Calculated properties

With PBEsol on rescaled r2SCAN geometries, we obtain for a freestanding 1.05-nm-thick (110)-oriented thin film of cubic RuAl (Pm3̄m, No. 221) (5 atomic layers, with 7.9 N atoms/nm² adsorbed in an ordered layer on the top face) (remark: functionals differ widely on its moments) a density of states at the Fermi level (per atom of the conductor) of 0.890 states/(eV atom).